Calculated properties

When As2 Cs1 In1 Sb2 (#5) (temperature: 600, bands: hse06, carriers: electrons, doping: 19) is calculated with perturbation theory (r2SCAN), the ε∞ (AMSET input) is 8.7.

When As1 Sb1 Te3 (#62) is calculated with perturbation theory (r2SCAN), the ε∞ (AMSET input) is 26.2.

We ran perturbation theory (r2SCAN) on Mg1 Sb2 (#98) (temperature: 300, bands: hse06, carriers: electrons, doping: 19) and found that its ε∞ (AMSET input) is 13.8.

When TlCuZrS3 (Cmcm) (temperature: 900, bands: hse06, carriers: electrons, doping: 19) is calculated with perturbation theory (r2SCAN), the ε∞ (AMSET input) is 9.4.